Computed values

## monoclinic BiLiBr4 (C2/m)
PBE+D3(BJ) results
ΔHf: -1.2 eV per atom

## tetragonal Re2CrO9 (P4/mmm)
SCAN results
remark: doubtful: it includes the strain energy of another functional's geometry
ΔHf: -1.6 eV per atom

## orthorhombic NbBiCa2O6 (Amm2)
MACE-MPA-0 (machine-learned potential) results
ΔHf: -2.5 eV per atom

## hexagonal AlTa (P-6m2)
DFT (PBE) results
ΔHf: -0.2 eV per atom
lab value: AlTa (phase not stated): formation enthalpy -19.2 kcal/mol (298 K)

## orthorhombic Pb2AuGe2 (Aea2)
DFT (PBE) results
ΔHf: 0.1 eV per atom

## In5Ga3N8 (P-4)
RPBE+D3 results
remark: doubtful: it includes the strain energy of another functional's geometry
ΔHf: 0.0 eV per atom

## tetragonal ordered CaZr0.5Ti0.5O3 (P4mm)
MS2 results
remark: doubtful: it includes the strain energy of another functional's geometry
ΔHf: -3.3 eV per atom

## GaIn2NAs2 (I-4m2)
DFT (PBE) results
ΔHf: 0.0 eV per atom